crystal & symmetry & system & method & remark & result \\
\hline
beta-Ga2O3 & C2/m & Mg on Ga's site next to Zn on Ga's site, charge -1, spin 1/2, on the Ga site with 4 O at a mean 1.84 Å and the Ga site with 6 O at a mean 2.00 Å, about C1 symmetry, nucleus: O with 3 Ga at 1.86 to 1.99 Å, 2.53 Å from the atom with the most spin & HSE06 & - & p contribution to the site's PAW-sphere spin magnetisation 0.110 electrons \\
bare monoclinic HfO2(-111) & - & C atom (in CH3Cl2Si; bonded to 3 H and Si) of reacted SiMeCl3 (split into CH3Cl2Si (on Hf and O) and Cl (on Hf)), coverage 0.76 per nm² & r²SCAN ΔSCF on r²SCAN+rVV10 geometries & its lab check passed, but had no case like this; other products may be lower & C 1s BE (vs. E$_{vac}$ of the adsorbate-free surface, one-point calibration to experiment) 290.14 eV \\
reaction SiHCl$_{3}$* → SiHCl$_{2}$* + Cl* on Si-terminated tetragonal WSi$_{2}$(112) precovered with 4.0 N(CH$_{3}$)$_{2}$ per nm² & - & cell cross-section 1.24 nm^2 & harmonic transition-state theory on rev-vdW-DF2 & this method missed its lab check on clean surfaces' barriers; the barrier may be too low, as DFT didn't follow the whole path & base-10 logarithm of the forward reaction rate constant in s⁻¹ at 200 °C 2.9; base-10 logarithm of the forward reaction rate constant in s⁻¹ at 300 °C 4.7; base-10 logarithm of the forward reaction rate constant in s⁻¹ at 400 °C 6.0; base-10 logarithm of the per-site reverse rate constant in s⁻¹ at 300 °C and unit coverages -0.1; log₁₀ of the reaction probability per gas-surface collision at 300 °C, without blocking by the layer -8.4 \\
HCOOH(ad) → COOH(ad) + H(ad) on EtCp/Ru(10$\bar{1}$5) (EtCp precoverage 1.8 × 10¹⁴ cm⁻²) & - & cell cross-section 1.69 nm^2 & harmonic transition-state theory on rev-vdW-DF2 & this method missed its lab check on clean surfaces' barriers; any barrier to entering the layer is left out; the saddle is mainly another motion than the bond's breaking & log₁₀ of the reaction probability per gas-surface collision at 300 °C, without blocking by the layer 0.0 \\